We ran hybrid DFT (HSE06) on a Mn atom occupying an Al lattice site in ordered In₀.₁₂₅Al₀.₈₇₅N (Cm, monoclinic) (ordered alloy, Wyckoff position 4b, coordinated by 4 N at an average distance of 1.90 Å) and found that its nearest-neighbour distance d_NN of Mn (neighbour: N), charge +2 is 1.78 Å, its Mn off-site displacement, q = +2 is 0.02 Å, its nearest-neighbour distance d_NN of Mn (neighbour: N), charge +1 is 1.84 Å, its Mn off-site displacement, q = +1 is 0.03 Å, its nearest-neighbour distance d_NN of Mn (neighbour: N), charge 0 is 1.91 Å and its Mn off-site displacement, q = 0 is 0.02 Å.

When a Mn atom occupying a Ga lattice site in GaN is calculated with DFT (r2SCAN), the nearest-neighbour distance d_NN of Mn (neighbour: N), charge +2 is 1.81 Å, the Mn off-site displacement, q = +2 is 0.02 Å, the nearest-neighbour distance d_NN of Mn (neighbour: N), charge +1 is 1.88 Å, the Mn off-site displacement, q = +1 is 0.03 Å, the nearest-neighbour distance d_NN of Mn (neighbour: N), charge 0 is 1.95 Å and the Mn off-site displacement, q = 0 is 0.02 Å.

When Mn on B's site in h-BN (P63/mmc) is calculated with DD-RSH-CAM, the nearest-neighbour distance d_NN of Mn (neighbour: N), charge -2 is 1.97 Å and the Mn off-site displacement, q = -2 is 1.13 Å.

When a Mn atom occupying a Si lattice site in beta-Si₃N₄ (P6₃/m, hexagonal) is calculated with DFT (r2SCAN), the nearest-neighbour distance d_NN of Mn (neighbour: N), charge +1 is 1.76 Å, the Mn off-site displacement, q = +1 is 0.04 Å, the nearest-neighbour distance d_NN of Mn (neighbour: N), charge 0 is 1.81 Å, the Mn off-site displacement, q = 0 is 0.08 Å, the nearest-neighbour distance d_NN of Mn (neighbour: N), charge -1 is 1.86 Å and the Mn off-site displacement, q = -1 is 0.03 Å.